At the LDA (VWN) level, In₂AlAs₃ (space group I4̄m2, #119) (remark: doubtful: the gap is so narrow that the bands may be crossed or inverted) shows a computed energy band gap of 0.1 eV.
At the GGA-PBE level, SnP₃ (space group R3̄m, #166) shows a computed energy band gap of 0.0 eV.
According to optB88-vdW, SiO2 (space group C2) (-3% uniaxial strain along [010], other dimensions held) has a ΔE vs. the undeformed cell of 4.528 meV/atom and a uniaxial stress σ (positive in tension) of -2.749 GPa.
According to r²SCAN, Cd₂AsBr (space group P6̄m2, #187) has a formation enthalpy of -0.4 eV/atom.
According to EAM (force field), TiW₂ (space group Cmmm, #65) (+1.5% biaxial (001) strain at constant perpendicular cell length) has a ΔE vs. the undeformed cell of 11.66 meV/atom and an average of the two in-plane principal stresses (tension taken as positive) of 7.411 GPa.
At the r²SCAN level, HfAl₃ (space group Pm3̄m, #221) (using the HfRh₃ cell parameters) shows an electronic density of states near the Fermi level (within about 0.2 eV) of 0.378 states/eV per atom.
According to r2SCAN+rVV10, FePdCo2 (space group I4/mmm) (+2.4% biaxial strain in the (001) plane) has a computed energy band gap of 0.0 eV.
According to HSEsol, sigma-Ni₂P₂O₇ (space group P2₁/c, #14) ((001) plane strained biaxially by -1%) (remark: not the ground state) has a magnetization M of 0.4 μ_B/atom.